Computed values

Formula; Case; Method; Electron affinity [eV]
GeSe; sheet; DFT (PBE); 3.61
ordered SnS₀.₅Se₀.₅; two-dimensional (2D) nanosheet, same cell size and shape as Ge₂SSe; DFT (PBEsol); 3.26